DFT results

We ran rev-vdW-DF2 on an adsorbed tin cluster of 6 atoms on single-layer WSe₂ (best structure from the search, no reaction with the substrate) (remark: the same calculation in r2SCAN+rVV10 missed its lab check; the program warned about an electronic state) and found that its cluster binding energy per atom with respect to atoms in vacuum (> 0 if bound) is 2.77 eV.
When the initial uptake of Hf(NO3)4 with no inhibitor on TiN(100) (bare) versus OH-terminated a-SiO₂ at 4.1 per nm² (10 Pa precursor partial pressure) is calculated with transition-state theory on r2SCAN+rVV10 (no better than guessing on published processes) (remark: this method missed its lab check on sticking probabilities; first steps on ideal surfaces, not a film's selectivity; one patch of a glass that a learned potential made; the limits are for a further step that takes 1 s or no time; the slab has a lower form; this approach missed its lab check on selectivity; uptake on TiN(100) may be too high), the lower-bound estimate of the decadic logarithm of the uptake-rate ratio of TiN(100) to SiO₂ at 150 °C is 0.0 and the upper-bound log10 uptake-rate ratio TiN(100)/SiO₂ at 150 °C is 1.8.
When an O atom (bonded to 2 In, 1 Ga and 1 Zn; 2.53 Å from the defect) at an O vacancy holding one H (charge -1; as H on metal; the missing O was bonded to 1 In and 2 Ga; nearest metals Ga at 1.6 Å, In at 1.6 Å, Ga at 2.2 Å, In at 3.1 Å and Ga at 3.6 Å) in melt-quenched amorphous InGaZnO₄ (quench rate 3 K/ps) is calculated with DFT (r2SCAN) (remark: such values missed their lab check; a learned potential made the glass; metals trap two of the electrons, and in HSE06 such forms are almost never as stable as charge +1), the C_Q(¹⁷O) is 2.84 MHz and the asymmetry η_Q of the quadrupole coupling tensor is 0.47.
When dissociative electron capture by GeO yielding Ge⁻ + O in the gas phase is calculated with B2GP-PLYP-D3(BJ)//ωB97X-D3(BJ) (remark: not checked against measurements), the thermochemical onset at 0 K is 5.63 eV.